First-principles data

| compound | case | method | remark | ¹⁷O hyperfine coupling (Axx + Ayy + Azz)/3 [MHz] | anisotropic ¹⁷O hyperfine coupling constant b (A∥ = a + 2b) [MHz] | ¹⁷O NQCC [MHz] | asymmetry of the EFG tensor | net unpaired spin inside the atomic Voronoi polyhedron [electrons] | site-projected net spin of s character (PAW sphere) [electrons] |
|---|---|---|---|---|---|---|---|---|---|
| baddeleyite-type hafnium dioxide | Sc substituting for Hf paired with Lu substituting for Hf (Sc_Hf–Lu_Hf), charge -1, spin 1/2, about C1 symmetry, nucleus: O with 2 Hf at 2.00 to 2.09 Å and 1 Lu at 2.14 Å, 2.88 Å from the atom with the most spin | hybrid DFT (HSE06) | this charge is never the stable one | -4.06 | -3.66 | 0.99 | 0.13 | 0.019 | 0.001 |